{"formula": "transition state of the gas-phase oxidative addition Pt(CH3)2(cod) + Cl2 → Pt(CH3)2(cod)Cl2", "case": "singlet path; cod: 1,5-cyclooctadiene", "xc": "ωB97X-D3(BJ)", "magnitude of the imaginary frequency [cm-1]": 60, "total Hirshfeld charge on the first reactant's atoms [e]": 0.74}
{"formula": "the transition state of the gas-phase abstraction SiBr4 + GeH3 → SiBr3 + GeH3Br", "case": "doublet path", "xc": "ωB97X-D3(BJ)", "magnitude of the imaginary frequency [cm-1]": 213, "total Hirshfeld charge on the first reactant's atoms [e]": -0.12, "net spin population on the first reactant's atoms": 0.58}
{"formula": "the transition state of the gas-phase abstraction Rh(EtCp)(cod) + CH3 → Rh(cyclo[C(CHCH3)CHCHCHCH])(cod) + CH4", "case": "doublet path; cod: 1,5-cyclooctadiene", "xc": "ωB97X-D3(BJ)", "magnitude of the imaginary frequency [cm-1]": 1662, "total Hirshfeld charge on the first reactant's atoms [e]": 0.02, "net spin population on the first reactant's atoms": 0.46}
{"formula": "the transition state of the gas-phase abstraction RuCl4 + CH3 → RuCl3 + CH3Cl", "case": "doublet path", "xc": "ωB97X-D3(BJ)", "magnitude of the imaginary frequency [cm-1]": 228, "Ru-C distance (additional bond between the two reactants) [Å]": 2.02, "Ru-C Mayer bond order (additional bond between the two reactants)": 0.75, "Ru-H distance (additional bond between the two reactants) [Å]": 1.87, "Ru-H Mayer bond order (additional bond between the two reactants)": 0.23, "total Hirshfeld charge on the first reactant's atoms [e]": -0.16}
{"formula": "first transition state encountered when HF and H3O⁺ jointly cleave the Sn-O bond of Sn(OH)2F-OSn(OH)3 (a cluster representing SnO2) in aqueous solution", "case": "3 further explicit waters, etchant at 1 mol/L, its parts already together, a path on which the metal first binds the new group; at this point: Sn-F forms and 2 H transfers", "xc": "B3LYP-D4/C-PCM", "magnitude of the imaginary frequency [cm-1]": 55}
{"formula": "the transition state of the gas-phase protolysis Al(CH3)3 + HBr → Al(CH3)2Br + CH4", "case": "singlet path", "xc": "ωB97X-D3(BJ)", "magnitude of the imaginary frequency [cm-1]": 493, "total Hirshfeld charge on the first reactant's atoms [e]": -0.06}
{"formula": "the transition state of the gas-phase ligand exchange Ti(N(CH3)2)2Cl2 + Al(CH3)3 → Ti(N(CH3)2)(CH3)Cl2 + Al(N(CH3)2)(CH3)2", "case": "singlet path", "xc": "ωB97X-D3(BJ)", "magnitude of the imaginary frequency [cm-1]": 103, "Cl-Al distance (additional bond between the two reactants) [Å]": 2.14, "Cl-Al Mayer bond order (additional bond between the two reactants)": 1.04, "total Hirshfeld charge on the first reactant's atoms [e]": -0.01}
{"formula": "the transition state of the gas-phase protolysis WHCp2(OH) + H2O → WCp2(OH)2 + H2", "case": "singlet path", "xc": "ωB97X-D3(BJ)", "magnitude of the imaginary frequency [cm-1]": 732, "W-H distance (additional bond between the two reactants) [Å]": 1.90, "W-H Mayer bond order (additional bond between the two reactants)": 0.27, "total Hirshfeld charge on the first reactant's atoms [e]": 0.12}
{"formula": "transition state of the gas-phase protolysis SiH(N(CH3)2)3 + HI → SiHI(N(CH3)2)2 + HN(CH3)2", "case": "2-step reaction in the singlet state, step 2", "xc": "ωB97X-D3(BJ)", "magnitude of the imaginary frequency [cm-1]": 88, "total Hirshfeld charge on the first reactant's atoms [e]": 0.24}
{"formula": "the transition state of the gas-phase protolysis Pt(CH3O)F5 + CH3OH → Pt(CH3O)2F4 + HF", "case": "triplet path, step 2 of 2", "xc": "ωB97X-D3(BJ)", "magnitude of the imaginary frequency [cm-1]": 154, "F-H distance (additional bond between the two reactants) [Å]": 1.56, "F-H Mayer bond order (additional bond between the two reactants)": 0.13, "total Hirshfeld charge on the first reactant's atoms [e]": -0.21, "net spin population on the first reactant's atoms": 1.00}
{"formula": "transition state for gas-phase ligand exchange between BBr3 and Al(CH3)2Cl to give BBr2Cl and Al(CH3)2Br", "case": "2-step reaction in the singlet state, step 2", "xc": "ωB97X-D3(BJ)", "magnitude of the imaginary frequency [cm-1]": 108, "total Hirshfeld charge on the first reactant's atoms [e]": -0.11}
{"formula": "the transition state of the gas-phase protolysis SiCl(OH)3 + H2O → Si(OH)4 + HCl", "case": "singlet path", "xc": "ωB97X-D3(BJ)", "magnitude of the imaginary frequency [cm-1]": 101, "total Hirshfeld charge on the first reactant's atoms [e]": -0.31}
{"formula": "transition state of the gas-phase reaction CoCp2 + Si(OH)3(Si(OH)3) → Co(Si(OH)3)Cp + Si(OH)3(cyclo[CHCHCHCHCH])", "case": "quartet path; second reactant: a molecular model of an oxygen vacancy, which is an Si-Si bond; surface modeled: silica", "xc": "ωB97X-D3(BJ)", "remark": "another of the model's groups binds in the highest saddle, which may lie too low", "magnitude of the imaginary frequency [cm-1]": 109, "Co-Si distance (additional bond between the two reactants) [Å]": 2.67, "Co-Si Mayer bond order (additional bond between the two reactants)": 0.31, "total Hirshfeld charge on the first reactant's atoms [e]": 0.21, "net spin population on the first reactant's atoms": 2.89}
{"formula": "transition state of the gas-phase protolysis Ir(EtCp)(CO)2 + N2H4 → Ir(NH2NH)(CO)2 + EtCpH", "case": "singlet path; EtCpH: 1-ethylcyclopentadiene", "xc": "ωB97X-D3(BJ)", "magnitude of the imaginary frequency [cm-1]": 296, "total Hirshfeld charge on the first reactant's atoms [e]": 0.07}
{"formula": "first transition state in the aqueous cleavage of the In-O bond of In(OH)2(H2O)-OZn(OH)(H2O)2 (a cluster model of an oxide of In, Ga, Zn or Sn, such as IGZO or ITO) by oxalic acid", "case": "3 further explicit waters, etchant at 1 mol/L, a path on which the metal first binds the new group; at this point: In-O forms", "xc": "B3LYP-D4/C-PCM", "magnitude of the imaginary frequency [cm-1]": 70, "In-O distance (forming bond) [Å]": 2.621}
{"formula": "transition state of the gas-phase oxidative addition Rh(acac)(cod) + CH4 → RhH(acac)(CH3)(cod)", "case": "singlet path; acac: acetylacetonate, cod: 1,5-cyclooctadiene", "xc": "ωB97X-D3(BJ)", "magnitude of the imaginary frequency [cm-1]": 940, "total Hirshfeld charge on the first reactant's atoms [e]": 0.09}
{"formula": "the transition state of the gas-phase protolysis MoHCp(CO)3 + N2H4 → Mo(NH2NH)Cp(CO)3 + H2", "case": "singlet path", "xc": "ωB97X-D3(BJ)", "magnitude of the imaginary frequency [cm-1]": 829, "Mo-H distance (additional bond between the two reactants) [Å]": 1.86, "Mo-H Mayer bond order (additional bond between the two reactants)": 0.24, "total Hirshfeld charge on the first reactant's atoms [e]": 0.04}
{"formula": "the second transition state in the aqueous cleavage of the Nb-N bond of NbO(OH)2-NHNbO(OH)2 (a cluster model of the oxidised surface of a nitride of Nb) by F⁻", "case": "3 further explicit waters, etchant at 1 mol/L, a path on which the metal first binds the new group; at this point: Nb-N breaks", "xc": "B3LYP-D4/C-PCM", "magnitude of the imaginary frequency [cm-1]": 42}
{"formula": "transition state for the gas-phase protolysis reaction WH(CH3)5 + H2 → WH2(CH3)4 + CH4", "case": "singlet PES", "xc": "ωB97X-D3(BJ)", "magnitude of the imaginary frequency [cm-1]": 682, "W-H distance (additional bond between the two reactants) [Å]": 1.84, "W-H Mayer bond order (additional bond between the two reactants)": 0.30, "total Hirshfeld charge on the first reactant's atoms [e]": -0.07}
{"formula": "transition state for the gas-phase protolysis reaction SiHI2OH + H2O → SiI2(OH)2 + H2", "case": "singlet PES", "xc": "ωB97X-D3(BJ)", "magnitude of the imaginary frequency [cm-1]": 1376, "Si-H distance (additional bond between the two reactants) [Å]": 1.85, "Si-H Mayer bond order (additional bond between the two reactants)": 0.18, "total Hirshfeld charge on the first reactant's atoms [e]": -0.16}
{"formula": "transition state of the gas-phase protolysis Rh(EtCp)(CO)2 + HCl → RhCl(CO)2 + EtCpH", "case": "singlet path; EtCpH: 1-ethylcyclopentadiene", "xc": "ωB97X-D3(BJ)", "magnitude of the imaginary frequency [cm-1]": 1061, "total Hirshfeld charge on the first reactant's atoms [e]": 0.40}
{"formula": "PtCl2(CO)2 + SiHCl3 → Pt(SiCl3)Cl(CO)2 + HCl silylation transition state in the gas phase", "case": "2-step reaction in the singlet state, step 1", "xc": "ωB97X-D3(BJ)", "magnitude of the imaginary frequency [cm-1]": 173, "Pt-H distance (additional bond between the two reactants) [Å]": 1.76, "Pt-H Mayer bond order (additional bond between the two reactants)": 0.26, "total Hirshfeld charge on the first reactant's atoms [e]": 0.03}
{"formula": "transition state for gas-phase ligand exchange between GeCl4 and In(CH3)3 to give GeCl3CH3 and In(CH3)2Cl", "case": "singlet PES", "xc": "ωB97X-D3(BJ)", "magnitude of the imaginary frequency [cm-1]": 189, "total Hirshfeld charge on the first reactant's atoms [e]": -0.03}
{"formula": "transition state for the gas-phase protolysis reaction ReCl5 + CH3OH → Re(CH3O)Cl4 + HCl", "case": "along the triplet reaction path", "xc": "ωB97X-D3(BJ)", "magnitude of the imaginary frequency [cm-1]": 830, "total Hirshfeld charge on the first reactant's atoms [e]": -0.11, "net spin population on the first reactant's atoms": 1.98}
{"formula": "transition state for the gas-phase protolysis reaction Hf(OH)Cl3 + H2O → Hf(OH)2Cl2 + HCl", "case": "singlet PES", "xc": "ωB97X-D3(BJ)", "magnitude of the imaginary frequency [cm-1]": 392, "total Hirshfeld charge on the first reactant's atoms [e]": 0.01}
{"formula": "third transition state (TS3) for H2O2 cleaving the Sn-O bond of the Sn(OH)3-OSn(OH)3 cluster model of SnO2 in aqueous solution, with the O-O bond of H2O2 retained", "case": "3 further explicit waters, etchant at 1 mol/L, a path on which the metal first binds the new group; at this point: Sn-O breaks", "xc": "B3LYP-D4/C-PCM", "magnitude of the imaginary frequency [cm-1]": 107}